Calculated properties

Calculations on a free-standing 2D crystal of ZrTe₂ [P3̄m1] (number of layers: 2) with LDA (VWN) yield an electronic density of states near the Fermi level (within about 0.2 eV) of 0.327 states/eV per atom. With r2SCAN, we obtain for the ordered In₀.₅Ga₀.₅Bi(112̄0) surface [R3̄m] (film thickness 4.3 Å) a WF of 4.38 eV. Calculations on HgMnTe2 [P-4m2] with LDA yield a maximum atom-resolved spin moment of 4.362 Bohr magnetons. With PBEsol, we obtain for ordered Cs₀.₅K₀.₅CdCl₃ [Fm3̄m] a theoretical energy band gap of 1.69 eV. Calculations on CoMoSi [Pnma] with PBE yield an average volume per atom of 12.6 Å³ per atom. Calculations on a free-standing 2D crystal of 4H-SnS₂ [P6₃mc] (number of layers: 4) with MACE-MPA-0+D3(BJ) (machine-learned potential) yield a cleaving energy of 0.38 J/m^2. Calculations on a free-standing 2D crystal of VOCl [Pmmn] (1-layer) with LDA+U yield a VBM depth below vacuum of 6.94 eV. As measured, TiSi (Pnma) has a formation enthalpy of -159 kJ/mol. Calculations on FeB-type TiSi with LDA (remark: doubtful: it includes the strain energy of another functional's geometry) yield an E_form of -0.84 eV/atom. With PBE, we obtain for Ga₃In₃As₄PSb [Pm] an E_form of -0.23 eV/atom. With MACE-MPA-0+D3(BJ) (machine-learned potential), we obtain for the BiNaS₂(112̄0) surface [R3̄m] (film thickness 8.0 Å) a surface energy of 0.65 J/m^2. With HSE06@PBE, we obtain for the GaSr₃N₃(0001) surface [P6₃/m] (film thickness 13.4 Å) a theoretical smallest valence-to-conduction band gap at the same k-point of 1.695 eV. With PW91, we obtain for the IrTiO₄(010) surface [P2₁/c] (film thickness 6.9 Å) (remark: doubtful: it includes the strain energy of another functional's geometry) a surface energy of 1.47 J/m^2. Experiment gives the (110) surface of InP (F-43m) an electron affinity of 4.38 eV (single crystal, (110) face, photoelectric threshold minus gap). Calculations on the zinc blende InP(110) surface [F4̄3m] (film thickness 12.5 Å) with LDA yield an EA of 4.26 eV. With PET-OMat-S (machine-learned potential), we obtain for the Mn_Cu defect in chalcopyrite InCuS₂ [I4̄2d] (substitution level 1/8) a ΔE_sub of 0.09 eV. With r2SCAN, we obtain for InAl₂Ga₃N₆ [P31m] a polycrystalline P-wave velocity of 7.800 km/s, a transverse wave speed c_T in a polycrystalline solid of 4.427 km/s and a Debye temperature derived from elastic moduli of 646.8 K. With PET-OMat-S (machine-learned potential), we obtain for TiIrSi2 [P21/m] a bulk elastic modulus of 165 GPa. Calculations on O substituting for P (site 1 of 4) in Cu4SnP10 [R3m] (1 in 20) with r2SCAN+rVV10 (remark: doubtful: it includes the strain energy of another functional's geometry) yield a ΔE_sub of -0.22 eV. Calculations on MgCa₃O₄ [Pm3̄m] with HSE06 yield a theoretical energy band gap of 4.84 eV. With PET-OMAD-S (machine-learned potential), we obtain for CaP₃ [C2/m] an average volume per atom of 19.2 Å³ per atom. With PBEsol, we obtain for a slab model of the (010) surface of ZrSiN₂F₂ (with a thickness of about 7 Å, orientation given in the ordered crystal's own axes) a VBM depth below vacuum of 5.94 eV. With BLYP, we obtain for the (001) surface of W2Mo [I4/mmm] (4.7 Å film) a WF of 3.34 eV. Calculations on Ga₄In₂P₂SbAs₃ [P1] with LDA yield a mixing energy relative to InGa₂PAs₂ and InGa₂PSb₂ in the Imm2 structure of 8.543 meV per atom. Calculations on PdIrGe [P4/nmm] with PBEsol yield an electronic density of states near the Fermi level (within about 0.4 eV) of 0.720 states/eV per atom. With LDA, we obtain for a slab model of the (101̄0) surface of GaAs (t ≈ 10 Å, outermost As atoms replaced with P) an average nearest-neighbor distance of 2.354 Å, a vertical distance between the top and bottom atoms of 8.126 Å and a substituent–host nearest-neighbor distance in the film of 2.245 Å. With r2SCAN, we obtain for a neutral K vacancy (site 2 of 3) in K6Si2O7 [P21/c] (30-atom cell) a total spin magnetic moment of the cell of 1 Bohr magnetons and a maximum atom-resolved spin moment of 0.144 Bohr magnetons. With PBE, we obtain for GaBi [P4/nmm] an electronic density of states near the Fermi level (within about 0.4 eV) of 0.374 states/eV per atom. With r2SCAN, we obtain for the Va_Na (q = 0) defect (4-fold site) in CrNa₂O₄ [Cmcm] (28-atom supercell) (remark: doubtful) a mean outward displacement of first-shell atoms from the defect site of 0.051 Å and a largest displacement of a host atom of 0.136 Å. Calculations on the zinc blende AlP(110) surface [F4̄3m] (film thickness 3.9 Å) with PBE yield a surface energy of 0.71 J/m^2. Calculations on ordered Ba₀.₅Sr₀.₅Hf₀.₅Zr₀.₅O₃ [P4/nmm] with PBEsol yield an E_form of -3.42 eV/atom. With PBEsol, we obtain for the Va_Ge (q = 0) defect (site 2 of 2) in GeSi₂N₄ [Pm] (pure-element reservoirs, 28-atom supercell) a defect formation enthalpy ΔH_f of 9.11 eV. Calculations on the Va_O (q = 0) defect (site 6 of 10) in Ta₃SbO₁₀ [Pm] (pure-element reservoirs, 28-atom supercell) with AM05 (remark: doubtful: it includes the strain energy of another functional's geometry) yield a defect formation enthalpy ΔH_f of 3.41 eV. Calculations on the AlInSc₂YN₅(010) surface [Imm2] (film thickness 6.9 Å) with PBEsol yield an EA of 3.04 eV.